Relaxed structures from a DFT study of the reaction SbH3(g) → SbH2* + H* (dissociative adsorption; SbH2 goes to the In atom and H to the As atom) at two bonded surface atoms (bare In and bare As) on clean InAs(110)

They can include metastable forms and reference structures, such as a clean host or a free molecule. Learned potentials proposed many of the starting structures, and made any amorphous part.

A slab (As30H15In30Sb), relaxed in r2SCAN+rVV10 with the first 24 atoms held:
76
Lattice="12.9031 0 0 0 12.1652 0 0 0 27.5" pbc="T T F"
H 0 1.01 6
H 4.301 1.01 6
H 8.602 1.01 6
H 0 7.093 6
H 4.301 7.093 6
H 8.602 7.093 6
H 2.151 3.679 6.18
H 6.452 3.679 6.18
H 10.753 3.679 6.18
H 2.151 9.761 6.18
H 6.452 9.761 6.18
H 10.753 9.761 6.18
In 0 0 7.429
In 4.301 0 7.429
In 8.602 0 7.429
As 2.151 4.562 7.429
As 6.452 4.562 7.429
As 10.753 4.562 7.429
In 0 6.083 7.429
In 4.301 6.083 7.429
In 8.602 6.083 7.429
As 2.151 10.645 7.429
As 6.452 10.645 7.429
As 10.753 10.645 7.429
In 2.151 2.954 9.539
In 6.449 2.951 9.538
In 10.755 2.952 9.539
In 2.15 9.034 9.538
In 6.453 9.031 9.535
In 10.751 9.032 9.536
As 0.002 1.428 9.604
As 4.299 1.428 9.604
As 8.603 1.431 9.603
As 0 7.508 9.607
As 4.3 7.509 9.607
As 8.602 7.507 9.602
As 2.152 4.428 11.735
As 6.45 4.428 11.731
As 10.758 4.427 11.735
In 0.002 5.964 11.718
In 4.301 5.965 11.72
In 8.605 5.952 11.703
As 2.147 10.517 11.73
As 6.451 10.525 11.719
As 10.753 10.52 11.724
In 4.296 12.051 11.714
In 8.605 12.057 11.715
In 12.902 12.056 11.719
As 8.603 7.507 13.819
As 4.308 1.427 13.863
As 8.606 1.44 13.863
As 12.889 1.437 13.866
As 4.306 7.511 13.867
As 12.901 7.513 13.863
In 6.464 9.038 13.929
In 10.744 9.037 13.942
In 2.149 2.949 13.963
In 6.456 2.971 13.97
In 10.743 2.99 13.988
In 2.152 9.035 13.951
In 0.01 11.619 15.549
In 8.618 11.626 15.548
In 4.298 5.531 15.562
In 12.895 5.542 15.567
In 4.297 11.612 15.551
In 8.588 5.68 15.68
As 2.144 4.249 16.278
As 6.452 4.255 16.276
As 10.733 4.285 16.296
As 2.153 10.32 16.279
As 6.466 10.33 16.255
As 10.76 10.325 16.269
Sb 8.149 7.431 18.19
H 6.534 7.567 18.69
H 8.673 8.931 18.783
H 8.643 6.536 19.556

A slab (As30H15In30Sb), relaxed in r2SCAN+rVV10 with the first 24 atoms held:
76
Lattice="12.9031 0 0 0 12.1652 0 0 0 27.5" pbc="T T F"
H 0 1.01 6
H 4.301 1.01 6
H 8.602 1.01 6
H 0 7.093 6
H 4.301 7.093 6
H 8.602 7.093 6
H 2.151 3.679 6.18
H 6.452 3.679 6.18
H 10.753 3.679 6.18
H 2.151 9.761 6.18
H 6.452 9.761 6.18
H 10.753 9.761 6.18
In 0 0 7.429
In 4.301 0 7.429
In 8.602 0 7.429
As 2.151 4.562 7.429
As 6.452 4.562 7.429
As 10.753 4.562 7.429
In 0 6.083 7.429
In 4.301 6.083 7.429
In 8.602 6.083 7.429
As 2.151 10.645 7.429
As 6.452 10.645 7.429
As 10.753 10.645 7.429
In 2.148 2.949 9.537
In 6.455 2.95 9.537
In 10.751 2.954 9.539
In 2.15 9.034 9.537
In 6.452 9.033 9.537
In 10.753 9.035 9.539
As 4.301 1.43 9.604
As 8.604 1.427 9.605
As 12.9 1.428 9.604
As -0.001 7.509 9.607
As 4.301 7.511 9.599
As 8.602 7.509 9.607
As 2.148 4.423 11.732
As 6.455 4.424 11.733
As 10.752 4.432 11.733
In 4.301 5.947 11.691
In 0.002 5.964 11.718
In 8.6 5.966 11.72
As 2.149 10.521 11.726
As 6.451 10.52 11.727
As 10.752 10.519 11.73
In 0 12.055 11.717
In 4.3 12.056 11.718
In 8.6 12.053 11.719
As 4.301 7.504 13.81
As 0.008 1.438 13.863
As 4.301 1.433 13.87
As 8.594 1.438 13.864
As 0.003 7.513 13.863
As 8.601 7.514 13.864
In 2.16 9.036 13.943
In 6.442 9.034 13.944
In 2.158 2.978 13.983
In 6.444 2.977 13.983
In 10.753 2.959 13.962
In 10.754 9.039 13.951
In 8.613 11.621 15.549
In 12.893 11.622 15.548
In 0.002 5.543 15.567
In 8.597 5.541 15.567
In 4.3 5.637 15.639
In 4.299 11.62 15.561
As 2.159 4.276 16.292
As 6.441 4.274 16.291
As 10.752 4.253 16.28
As 2.144 10.331 16.268
As 6.457 10.332 16.267
As 10.753 10.324 16.278
H 4.292 7.513 16.906
Sb 4.347 8.049 18.556
H 5.629 6.95 18.873
H 3.195 6.845 18.977

A slab (As30H15In30Sb), relaxed in r2SCAN+rVV10 with the first 24 atoms held:
76
Lattice="12.9031 0 0 0 12.1652 0 0 0 27.5" pbc="T T F"
H 0 1.01 6
H 4.301 1.01 6
H 8.602 1.01 6
H 0 7.093 6
H 4.301 7.093 6
H 8.602 7.093 6
H 2.151 3.679 6.18
H 6.452 3.679 6.18
H 10.753 3.679 6.18
H 2.151 9.761 6.18
H 6.452 9.761 6.18
H 10.753 9.761 6.18
In 0 0 7.429
In 4.301 0 7.429
In 8.602 0 7.429
As 2.151 4.562 7.429
As 6.452 4.562 7.429
As 10.753 4.562 7.429
In 0 6.083 7.429
In 4.301 6.083 7.429
In 8.602 6.083 7.429
As 2.151 10.645 7.429
As 6.452 10.645 7.429
As 10.753 10.645 7.429
In 2.149 2.951 9.538
In 6.452 2.951 9.537
In 10.752 2.953 9.539
In 2.15 9.034 9.538
In 6.451 9.033 9.537
In 10.753 9.032 9.537
As 4.3 1.428 9.605
As 8.603 1.427 9.605
As 12.902 1.428 9.603
As 0 7.509 9.606
As 4.3 7.51 9.602
As 8.601 7.511 9.605
As 2.148 4.429 11.731
As 6.451 4.431 11.729
As 10.75 4.436 11.729
In 0.001 5.967 11.719
In 4.299 5.961 11.707
In 8.599 5.969 11.717
As 2.149 10.515 11.73
As 6.451 10.515 11.729
As 10.752 10.512 11.729
In 4.3 12.049 11.716
In 8.603 12.047 11.714
In 12.901 12.048 11.712
As 4.298 7.516 13.836
As -0.001 1.437 13.851
As 4.303 1.432 13.86
As 8.599 1.43 13.858
As -0.001 7.512 13.867
As 8.599 7.512 13.865
In 2.153 2.961 13.964
In 6.451 2.965 13.962
In 10.749 2.96 13.955
In 2.15 9.043 13.96
In 6.446 9.041 13.957
In 10.751 9.04 13.958
In 12.894 11.63 15.544
In 0.003 5.537 15.565
In 8.599 5.536 15.561
In 4.303 5.594 15.595
In 4.298 11.622 15.556
In 8.599 11.62 15.553
As 10.752 4.248 16.278
As 2.157 4.252 16.276
As 6.448 4.252 16.275
As 2.141 10.344 16.275
As 6.448 10.331 16.28
As 10.751 10.335 16.277
H 4.396 7.094 17.3
H 2.201 7.42 18.307
Sb 3.778 7.184 18.923
H 4.065 8.871 18.914

A slab (As30H15In30Sb), relaxed in r2SCAN+rVV10 with the first 24 atoms held:
76
Lattice="12.9031 0 0 0 12.1652 0 0 0 27.5" pbc="T T F"
H 0 1.01 6
H 4.301 1.01 6
H 8.602 1.01 6
H 0 7.093 6
H 4.301 7.093 6
H 8.602 7.093 6
H 2.151 3.679 6.18
H 6.452 3.679 6.18
H 10.753 3.679 6.18
H 2.151 9.761 6.18
H 6.452 9.761 6.18
H 10.753 9.761 6.18
In 0 0 7.429
In 4.301 0 7.429
In 8.602 0 7.429
As 2.151 4.562 7.429
As 6.452 4.562 7.429
As 10.753 4.562 7.429
In 0 6.083 7.429
In 4.301 6.083 7.429
In 8.602 6.083 7.429
As 2.151 10.645 7.429
As 6.452 10.645 7.429
As 10.753 10.645 7.429
In 2.153 2.943 9.522
In 10.756 2.947 9.535
In 6.447 2.952 9.536
In 2.164 9.034 9.539
In 6.443 9.031 9.534
In 10.746 9.033 9.536
As 0.003 1.421 9.611
As 4.302 1.42 9.613
As 8.6 1.436 9.596
As 0.002 7.521 9.598
As 4.302 7.498 9.615
As 8.598 7.507 9.609
As 6.453 4.429 11.723
As 10.749 4.431 11.726
As 2.154 4.45 11.689
In 4.317 5.97 11.747
In 8.599 5.968 11.726
In 12.894 5.966 11.696
As 2.156 10.506 11.739
As 6.464 10.522 11.717
As 10.742 10.529 11.717
In 0.005 12.041 11.724
In 4.307 12.043 11.73
In 8.601 12.074 11.714
In 2.174 2.911 13.84
As 12.899 7.56 13.812
As 4.327 1.415 13.891
As 12.898 1.433 13.873
As 8.565 1.453 13.858
In 10.733 2.946 13.944
As 4.32 7.45 13.897
As 8.587 7.501 13.883
In 6.42 9.036 13.928
In 10.721 9.054 13.934
In 6.423 3.036 13.99
In 2.213 9.023 13.964
In 12.718 5.637 15.52
In 8.597 11.628 15.531
In 12.901 11.597 15.54
In 8.577 5.529 15.595
In 4.304 11.588 15.583
As 2.229 4.645 15.857
In 4.575 6.07 16.155
As 6.459 4.234 16.322
As 10.728 4.218 16.298
As 2.139 10.315 16.287
As 6.469 10.312 16.265
As 10.74 10.334 16.259
H 2.022 3.69 17.014
Sb 4.33 7.765 18.399
H 3.289 6.604 19.126
H 5.702 6.988 19.082

A slab (As30H15In30Sb), relaxed in r2SCAN+rVV10 with the first 24 atoms held:
76
Lattice="12.9031 0 0 0 12.1652 0 0 0 27.5" pbc="T T F"
H 0 1.01 6
H 4.301 1.01 6
H 8.602 1.01 6
H 0 7.093 6
H 4.301 7.093 6
H 8.602 7.093 6
H 2.151 3.679 6.18
H 6.452 3.679 6.18
H 10.753 3.679 6.18
H 2.151 9.761 6.18
H 6.452 9.761 6.18
H 10.753 9.761 6.18
In 0 0 7.429
In 4.301 0 7.429
In 8.602 0 7.429
As 2.151 4.562 7.429
As 6.452 4.562 7.429
As 10.753 4.562 7.429
In 0 6.083 7.429
In 4.301 6.083 7.429
In 8.602 6.083 7.429
As 2.151 10.645 7.429
As 6.452 10.645 7.429
As 10.753 10.645 7.429
In 2.152 2.94 9.516
In 10.755 2.949 9.537
In 6.449 2.952 9.537
In 2.164 9.033 9.539
In 6.446 9.028 9.533
In 10.744 9.032 9.533
As 0 1.42 9.611
As 4.303 1.421 9.61
As 8.601 1.432 9.601
As 0.001 7.522 9.597
As 4.303 7.497 9.62
As 8.6 7.505 9.609
As 6.456 4.436 11.725
As 10.754 4.439 11.727
As 2.156 4.455 11.675
In 8.6 5.975 11.734
In 12.898 5.973 11.699
As 2.156 10.504 11.741
As 6.462 10.505 11.725
As 10.732 10.52 11.717
In 4.313 12.034 11.72
In 12.898 12.027 11.717
In 8.59 12.068 11.719
In 4.321 5.975 11.76
As 8.565 1.469 13.848
In 2.158 2.885 13.797
As 0.002 7.556 13.824
As 4.33 1.42 13.868
As 12.888 1.412 13.863
In 10.739 2.95 13.939
As 4.32 7.443 13.932
As 8.592 7.499 13.894
In 10.729 9.053 13.941
In 6.417 3.045 13.992
In 2.22 9.024 13.971
In 6.423 9.03 13.951
In 12.706 5.621 15.522
In 0.011 11.591 15.55
In 8.616 11.651 15.524
In 8.563 5.525 15.607
In 4.324 11.61 15.569
As 2.199 4.587 15.822
In 4.522 6.043 16.188
As 6.442 4.236 16.334
As 10.715 4.207 16.3
As 2.168 10.328 16.288
As 6.489 10.343 16.265
As 10.747 10.337 16.263
H 1.981 3.63 16.974
H 5 8.656 18.172
Sb 3.826 7.462 18.523
H 4.986 6.542 19.394

A slab (As30H15In30Sb), relaxed in r2SCAN+rVV10 with the first 24 atoms held:
76
Lattice="12.9031 0 0 0 12.1652 0 0 0 27.5" pbc="T T F"
H 0 1.01 6
H 4.301 1.01 6
H 8.602 1.01 6
H 0 7.093 6
H 4.301 7.093 6
H 8.602 7.093 6
H 2.151 3.679 6.18
H 6.452 3.679 6.18
H 10.753 3.679 6.18
H 2.151 9.761 6.18
H 6.452 9.761 6.18
H 10.753 9.761 6.18
In 0 0 7.429
In 4.301 0 7.429
In 8.602 0 7.429
As 2.151 4.562 7.429
As 6.452 4.562 7.429
As 10.753 4.562 7.429
In 0 6.083 7.429
In 4.301 6.083 7.429
In 8.602 6.083 7.429
As 2.151 10.645 7.429
As 6.452 10.645 7.429
As 10.753 10.645 7.429
In 2.155 2.942 9.518
In 10.755 2.949 9.536
In 6.447 2.952 9.536
In 2.166 9.034 9.541
In 6.442 9.028 9.533
In 10.746 9.031 9.532
As 0.003 1.421 9.61
As 4.304 1.419 9.613
As 8.599 1.433 9.599
As 0.004 7.522 9.597
As 4.302 7.495 9.623
As 8.597 7.508 9.606
As 6.455 4.44 11.72
As 10.751 4.441 11.723
As 2.157 4.456 11.681
In 8.601 5.977 11.727
In 12.898 5.973 11.7
As 2.159 10.498 11.748
As 6.464 10.507 11.724
As 10.738 10.519 11.715
In 0.001 12.026 11.712
In 4.312 12.033 11.723
In 8.597 12.064 11.714
In 4.317 5.979 11.771
As 12.884 1.426 13.848
As 8.568 1.457 13.847
In 2.163 2.883 13.8
As 0.002 7.556 13.827
As 4.333 1.421 13.868
In 10.733 2.953 13.936
As 4.318 7.449 13.945
As 8.592 7.502 13.887
In 10.729 9.054 13.942
In 6.429 3.038 13.977
In 2.213 9.029 13.992
In 6.423 9.034 13.951
In 12.721 5.622 15.525
In 8.603 11.642 15.53
In 12.902 11.614 15.538
In 8.579 5.524 15.593
In 4.31 11.61 15.573
As 2.211 4.579 15.832
In 4.542 6.012 16.175
As 6.471 4.218 16.318
As 10.726 4.209 16.299
As 6.474 10.337 16.27
As 10.744 10.343 16.261
As 2.143 10.353 16.294
H 1.995 3.618 16.981
H 2.41 7.618 18.081
H 4.58 8.751 18.108
Sb 3.983 7.241 18.653
